Compound; Space group; System; Method; Remark; Result
wet-etch reaction in which aqueous HF2⁻ breaks the Si-Si bond of silicon modeled as a SiHF2-SiH3 cluster; -; 3 further explicit waters, etchant at 1 mol/L, associative path; PBE0-D3(BJ)/SMD//B3LYP-D4; this method missed its lab check; "ΔG(separated reactants → reactant complex) at 25 °C 21.9 kJ mol⁻¹; ΔG‡(TS1) vs. separated reactants (Si–F formation, 25 °C) 23.3 kJ mol⁻¹; relative free energy ΔG of the adduct IM1 at 25 °C (separated reactants taken as zero) -1.1 kJ mol⁻¹; free energy of the Si–F bond-forming/H-transfer transition state TS2 at 25 °C relative to the reactants at infinite separation 32.7 kJ mol⁻¹; second-intermediate free energy referenced to the free reactants (adduct, 25 °C) 31.0 kJ mol⁻¹; Gibbs energy of the third transition state relative to the separated reactants (Si-Si breaks, 25 °C) 65.0 kJ/mol"
transfer of one hydrogen atom from CH3OH* to the surface, leaving CH3O*, on Ru(0001) initially covered with 1.9 EtCp groups/nm²; -; 1.59 nm² cell; RPBE//rev-vdW-DF2; not checked against measurements; surface reaction energy ΔE, each adsorbate in its own cell -0.26 eV
gaseous Si(nPr)Cl; -; name: chloro(propyl)silicon; ωB97M-V//ωB97X-D3(BJ); -; EA_adiab 0.82 eV
isolated system of one neutral hydrogen atom and one neutral titanium atom; -; lowest electronic state found, relative to the separate atoms; scalar-relativistic PBE0; not checked against measurements; "energy relative to the separated atoms at R = 0.25 Å 372.2 eV; energy relative to the separated atoms at R = 0.3 Å 255.9 eV; energy relative to the separated atoms at R = 0.35 Å 179.5 eV; energy relative to the separated atoms at R = 0.4 Å 127.8 eV; energy relative to the separated atoms at R = 0.45 Å 92.51 eV; energy relative to the separated atoms at R = 0.5 Å 68.02 eV"
gaseous TiClBr2; -; name: dibromochlorotitanium; ωB97M-V//ωB97X-D3(BJ); "not checked against measurements; unsure, as CCSD(T) disagrees"; adiabatic ionization potential 9.02 eV
gas-phase reaction SiH3(CH2tBu) → SiH3 + CH2tBu; -; -; a collision-limit estimate on PBE0-D3(BJ); not checked against measurements; "log10 of an upper bound on the high-pressure rate constant in s⁻¹ at 200 °C -18.3; log10 of an upper bound on the high-pressure rate constant in s⁻¹ at 300 °C -11.7; log10 of an upper bound on the high-pressure rate constant in s⁻¹ at 400 °C -7.1"
elemental silicon; Fd-3m; (100) cleavage through a layer of substitutional P on Si sites, 1.69 P per nm² or 1 per 4 primitive cells of the plane, neutral cell, cut between atomic planes 1.36 Å apart; r2SCAN+rVV10 on r2SCAN geometries; not checked against measurements; "W_sep(with P) − W_sep(pure) per P atom for rigid cleavage -1.76 eV; critical stress σ_c for rigid cleavage, estimated at the r²SCAN peak-stress opening 32.2 GPa; relative change in maximum cleavage stress with respect to the pristine crystal, estimated at the separation where the r²SCAN traction peaks -5.0 %"
Ge(111), with one Cl on each top Ge atom; -; etch step (*Ge)3GeCl + NH3(g) → (*Ge)3Ge(NH2) + HCl(g) (NH3 replacing Cl), 1.25 nm² cell; transition-state theory on HSE06-D3(BJ)//r2SCAN+rVV10 with a ωB97M-V cluster correction; "r2SCAN+rVV10 missed its lab check on barriers; other bonds change too"; "log10 of the reaction rate per free site in s⁻¹ from the gas phase at 1 Torr and 25 °C -9.7; log10 of the reaction rate per free site in s⁻¹ from the gas phase at 1 Torr and 250 °C -4.8; log10 of the reaction rate per free site in s⁻¹ from the gas phase at 1 Torr and 600 °C -2.1; log10 of the rate constant in s⁻¹ for passage from the adsorbed state through the TS at 25 °C -2.9"
the gas-phase reaction La(NMe2)3 + H2O → La(NMe2)2(OH) + HNMe2; -; -; CCSD(T)//PBE0-D3(BJ); not checked against measurements; molar enthalpy of reaction, Δ_rH_m, at 298 K -67.0 kJ mol⁻¹
MoO2(acac)2 adsorbed on Mo(110) precovered with 24.0 B per nm²; -; 1.75 nm² cell, acac: acetylacetonate; rev-vdW-DF2; "a ligand has nearly left the adsorbed molecule; the search may have missed a lower arrangement of the layer"; "nearest-neighbour C_ads–B_surf distance 1.72 Å; nearest-neighbour O_ads–B_surf distance 1.38 Å; maximum C–C bond distance in the adsorbate 1.50 Å; maximum Mo-O bond length within the adsorbate 2.27 Å; maximum C-O bond length within the adsorbate 1.29 Å"
(0001) face of beta-Si3N4 carrying 6.0 NH2 and 6.0 NH groups per square nanometer; -; etch step (*N)2(*NH)Si(OCH3) + HF(g) → (*N)2(*NH)SiF + CH3OH(g) (HF replacing OCH3), 1.50 nm² cell; HSE06-D3(BJ)//r2SCAN+rVV10 with a ωB97M-V cluster correction; not checked against measurements; "reactant adsorption energy (negative if bound) -0.64 eV; reaction energy ΔE_r (free reactants → free products) -0.43 eV; reaction energy ΔE_r (free reactants to adsorbed products, desorption excluded) -0.84 eV; desorption energy E_des of the volatile product 0.41 eV"
isolated system of one neutral potassium atom and one neutral xenon atom; -; lowest electronic state found; scalar-relativistic r2SCAN; -; "HOMO eigenvalue at an interatomic distance of 3.25 Å -2.36 eV; HOMO eigenvalue at an interatomic distance of 3.5 Å -2.40 eV; HOMO eigenvalue at an interatomic distance of 3.75 Å -2.44 eV"
F/W(110) with 10.6 F atoms nm⁻² adsorbed on the originally clean surface; -; 0.85 nm² cell; RPBE//r2SCAN+rVV10; r2SCAN+rVV10 missed its lab check on level shifts; "electronic work function 5.30 eV; Δφ vs. the unmodified surface 0.65 eV"
sublimation Al2(C6H11O)2Cl4(s) → Al2(C6H11O)2Cl4(g) (C6H11O has SMILES [O-]C1CCCCC1); -; molecular crystal, space group P-1, 1 formula unit per primitive cell; PBE0-D4//rev-vdW-DF2; the same calculation in rev-vdW-DF2 missed its lab check on differences between like compounds; "ΔE_sub (static, no vibrations) 126.4 kJ mol⁻¹; ΔH_sub(298 K) 122.8 kJ mol⁻¹; D4 dispersion correction to the static sublimation energy 139.3 kJ mol⁻¹"
reaction Mo(N(CH3)2)3(NH2)* → Mo(HN(CH3)2)(N(CH3)2)2(NH)* on Mo/N-terminated β-Mo2N(001); -; -; harmonic transition-state theory on r2SCAN+rVV10//rev-vdW-DF2; "the same calculation in rev-vdW-DF2 missed its lab check on barriers; may include the slab's own magnetism"; "log₁₀ of the forward rate constant k_f (s⁻¹) at 200 °C 2.0; log₁₀ of the forward rate constant k_f (s⁻¹) at 300 °C 3.9; log₁₀ of the forward rate constant k_f (s⁻¹) at 400 °C 5.2; lg(k_rev/s⁻¹) at 300 °C 4.0"
amorphous-phase HfSiO4; -; one H2 molecule, at one cell's lowest site, centred 2.56 Å from the nearest atom of the undisturbed glass, closest contact H to O 2.45 Å; r2SCAN on r2SCAN+rVV10 geometries; "not checked against measurements; a learned potential made the glass"; solution energy (relative to the free gas, negative if bound) -0.17 eV